formula  space group  system  functional  result
MnAl  #221  biaxial ε∥ = +2%, (111) plane  DFT (r2SCAN)  computed band gap 0.00 eV
TiS2  #186  under biaxial strain of +2.4% in the (0001) plane, other dimensions fixed  DFT-LDA  density of states within about 0.2 eV of the Fermi level 0.234 states/eV per atom; energy relative to the unstrained cell 11.67 meV/atom; mean in-plane stress, positive in tension 4.256 GPa